First-principles data

When CoAl13Nb12 (Cm, no. 8) (close pair) is calculated with r2SCAN meta-GGA, the shortest Co–Co distance is 2.581 Å.